Computed values

We ran LMBJ on monoclinic ZnCd2O3 (space group Cc) and found that its hole effective mass (harmonic mean over directions) is 0.811 mₑ.

We ran DFT (LDA) on tetragonal MgTi2LaC (space group P4/mmm) (remark: doubtful: it includes the strain energy of another functional's geometry) and found that its formation energy is 0.0 eV/atom.